Ti2TaC [P63/mmc] (at 15 GPa) was studied in r²SCAN, where its DOS near EF (about ±0.2 eV) equals 0.786 states/eV per atom.

BiTaS4 [C2/m] was studied in DFT-LDA, where its E_form equals -0.79 eV/atom.

Within PET-OMat-S (machine-learned potential), Mo2AuSe4 [Fd-3m] (keeping the Cr2AuSe4 lattice) is found to have an aggregate compressional wave velocity VP of 3.448 km s⁻¹, a transverse acoustic velocity vT in polycrystalline form of 1.215 km s⁻¹ and a Debye temperature from elastic constants of 147.6 K.

Ba2OTe [P4/nmm] (-3% biaxial strain parallel to (001)) was studied in rSCAN, where its median optical excitation energy equals 5.973 eV.

Within HSE, Co6PtGe4 [P3m1] (-1.5% biaxial strain parallel to (0001)) (remark: doubtful: this method may have relaxed the cell to another structure than the given one) is found to have a DOS near EF (about ±0.4 eV) of 0.248 states/eV per atom, a spin polarisation near the Fermi level of -5.45 %, a largest on-site spin moment of 1.981 μ_B, a strain energy Es of 5.762 meV atom⁻¹ and a half-trace of the in-plane stress tensor (compression negative) of -4.303 GPa.

C3H5N9 [P-1] (1.5 GPa) was studied in DFT-LDA, where its CBM effective mass equals 1.98 m_e.

Mo4Te5S3 [Cm] (sheared by +4.5% between the [001] and [010] axes) was studied in DD-r2SCANH, where its calculated minimum direct band gap equals 1.317 eV.

Na6CdSn2 [C2/m] (6 GPa) was studied in r²SCAN, where its DOS near EF (about ±0.2 eV) equals 0.113 states/eV per atom.

hexagonal Sb2Te [P-3m1] was studied in r2SCAN-L, where its DOS near EF (about ±0.2 eV) equals 0.072 states/eV per atom.

Within SevenNet-l3i5 (machine-learned potential), Rb2LiAlH6 [Fm-3m] is found to have an E_form of -0.22 eV/atom.

Within r²SCAN, Au4Ag3CdIn [P-1] (ordered P-1 structure with 67% unlike-atom pairs) is found to have a calculated band gap of 0.00 eV.

fluorite-type magnesium hydride was studied in r2SCAN+D3(BJ), where its DOS near EF (about ±0.2 eV) equals 0.057 states/eV per atom.

Ba2CoPtN [P4/mmm] (6 GPa) was studied in GGA-PBEsol, where its total magnetic moment per atom equals 0.00 μB per atom.

Within GFN1-xTB (tight binding), γ-Ti3O5 [C2/c] (+4.5% shear strain between [010] and [100]) (remark: doubtful: the average over energy may be far from the value at the Fermi level itself, and can even change the other way) is found to have a DOS near EF (about ±0.4 eV) of 1.369 states/eV per atom.

MnFe [Cmmm] (+1.2% biaxial strain parallel to (010)) was studied in GGA-PBEsol (remark: doubtful), where its longest Mn–X distance (X = first-shell neighbor) equals 2.484 angstrom and its ε⊥ (normal to the (010) plane) equals -1.242 %.

MoS2 [P-6m2] was studied in r2SCAN+D3(BJ), where its median optical excitation energy equals 4.232 eV.

Ba5BiPO2 [Cm] was studied in mBEEF, where its E_form equals -1.85 eV/atom.

B1 magnesium telluride (uniaxially strained by +1% along [001], zero transverse strain) was studied in GGA-PBEsol, where its threshold energy for strong absorption (10 per micrometer) equals 2.431 eV, its reflectance R at λ = 589 nm equals 33.79 %, its n at 589 nm equals 3.776, its extinction coefficient κ (λ = 589 nm) equals 0.021, its n at 193 nm equals 1.135 and its extinction coefficient κ (λ = 193 nm) equals 2.688.

Within GGA-PBEsol, GaAlAs2 [Cm] is found to have a CBM effective mass of 0.08 m_e.

Within GGA-PBEsol, ZnHg4Se2Te3 [I-4m2] is found to have an isotropic shear modulus μ (Hill approximation) of 15.30 GPa, a Young's modulus E in the Hill approximation of 41.41 GPa, a c11 of 72.72 GPa, a c12 of 27.44 GPa, a c13 of 40.99 GPa and a c33 of 58.89 GPa.

CdSnSSe [Pmm2] (at 8 GPa) was studied in rVV10, where its DOS near EF (about ±0.2 eV) equals 0.216 states/eV per atom.

Within rSCAN, SnPbSi6C4Ge4 [Amm2] (remark: doubtful: it includes the strain energy of another functional's geometry) is found to have an E_form of 0.37 eV/atom.

Within HSE, BaIrRh2In4 [R-3m] (+4.5% biaxial strain in the (11-20) plane) is found to have a calculated band gap of 0.00 eV.

Within GGA-PBEsol, Os4IrCoSi2 [P-4m2] is found to have a c33 of 491.1 GPa, a c44 of 140.9 GPa, a Voigt-Reuss-Hill Poisson ratio ν_VRH of 0.348, an aggregate compressional wave velocity VP of 5.404 km s⁻¹, a transverse acoustic velocity vT in polycrystalline form of 2.609 km s⁻¹ and a Debye temperature from elastic constants of 370.7 K.